Si dangling bond (back-bonded to one Ge, one O and one Si) with added H near the interface between HfO2/SiO2 and Si0.75Ge0.25(001) strained to the Si lattice, depth 0.6 Å in Si0.75Ge0.25 from interface 1, upper Si0.75Ge0.25(001)/SiO2 interface
functional: DFT-HSE06
remark: one site in one model; a lower structure may be missing; this method missed its lab check
binding energy (positive if bound) relative to interstitial H 6.6 Å into the Si0.75Ge0.25 (Fermi level at the VBM of Si0.75Ge0.25): 2.05 eV
binding energy (positive if bound) relative to interstitial H 6.6 Å into the Si0.75Ge0.25 (Fermi level at mid-gap of Si0.75Ge0.25): 2.77 eV
binding energy (positive if bound) relative to interstitial H 6.6 Å into the Si0.75Ge0.25 (Fermi level at the CBM of Si0.75Ge0.25): 2.40 eV